Formula, Space group, Case, Method, Remark, Result, measured
orthorhombic AsO5Ta, "Pnma, #62", -, PBE, -, a-axis lattice constant 11.80 Å; unit cell dimension b 5.569 Å; cell length c 6.952 Å, -
(100) orthorhombic ordered In0.5Ga0.5P surface, "Pmn2_1, #31", 8.1 Å film, HSE06@PBE, -, E_vac − E_VBM 5.86 eV, -
cubic Au3Na, "Fm-3m, #225", -, PBE, doubtful, average DOS within approximately ±0.4 eV of the Fermi level 0.257 states/eV per atom, -
In2Al3P4As, Imm2, -, PET-OMat-S (machine-learned potential), -, lowest zone-centre optic mode frequency (negative when imaginary) 60.42 cm-1, -
(11-20) rhombohedral ordered PbS0.8Se0.2 surface, "R-3m, #166", 6.3 Å film, MS2, doubtful: it includes the strain energy of another functional's geometry, surface formation energy 0.63 J/m2, -
CdInAlO4, R3m, -, PBEsol, -, harmonic mean of the directional hole effective masses 2.666 m_0, -
trigonal Pt3S2Se4, "P3m1, #156", "antimony-for-sulfur substitution (site 2 of 2), 1 in 8", r²SCAN, "doubtful: the average over energy may be far from the value at the Fermi level itself, and can even change the other way", average DOS within approximately ±0.4 eV of the Fermi level 0.200 states/eV per atom, -
CsKGe2I6, R3m, -, r²SCAN, doubtful: the cell and its end members may not have kept one structure, alloy formation enthalpy from the R3m parent compounds CsGeI3 and KGeI3 1.253 meV per atom, -
hexagonal MoNbSe4, "P-6m2, #187", "neutral missing selenium atom (next to 3 Mo), 24-atom cell", PBE+D3(BJ), -, average DOS within approximately ±0.4 eV of the Fermi level 0.504 states/eV per atom, -
hexagonal Fe3Mo, "P6_3/mmc, #194", "neutral antisite molybdenum on the iron sublattice, 24-atom cell, Mo-rich", PBEsol, -, defect formation enthalpy ΔH_f 0.98 eV, -
(0001) corundum-type diindium trioxide surface, "R-3c, #167", 9.7 Å film, revPBE+D3(BJ), -, E_vac − E_VBM 6.44 eV, In2O3 (Ia-3): ionisation energy 8.15 eV
cubic strontium titanium trioxide, -, -, LDA, -, calculated energy gap 1.85 eV, band gap 3.2 eV (bulk)
orthorhombic HfO4Sn, "Cmmm, #65", under +3% of biaxial strain in the (001) plane ({001} on the underlying tetragonal axes), r2SCANh, -, calculated maximum bandgap in the neighbourhood of the Fermi energy 3.589 eV; calculated energy of the lowest unoccupied state relative to the highest occupied state 3.589 eV, -
(100) orthorhombic ordered Sr0.5Ca0.5H2 surface, "Pmn2_1, #31", 9.3 Å film, PBE, -, calculated E_g (direct) 3.274 eV, -
rock-salt hafnium(III) nitride, -, "molybdenum-for-hafnium substitution, 1 in 16", LDA, -, a-axis lattice constant 4.455 Å; average bond length at the dopant site (6 nearest neighbors) 2.252 Å; relative variation of the volume per atom -0.784 %, -
(100) tetragonal Ge2NiPd2Ru surface, "P4/nmm, #129", 5.5 Å film, PBEsol, -, E_vac − E_F 4.65 eV, -